First-principles data

Crystal; Symmetry; Case; Theory; Remark; Result
Ag₂ZnSiS₄; No. 7; V_Ag migration, ion charge: 1, path: the easiest; HSE06 on a learned potential's paths; -; migration barrier 0.50 eV
La₃ONS₂; No. 12; N-site vacancy (V_N); r2SCAN with HSE06 band edges; further charges may be stable; emission width at 300 K (electron capture at charge +3) 0.43 eV
β-BiTaO₄; -; neutral Bi-site vacancy (V_Bi), 2i site at (0.27, 0.12, 0.88), Bi-rich conditions; r2SCAN meta-GGA; -; "unrelaxed formation energy 8.73 eV; change of net moment 1 μB"
BaP₈ (100); No. 2; top layer P, then P, from the bulk band edges; HSE06 hybrid DFT; -; ionization energy 4.89 eV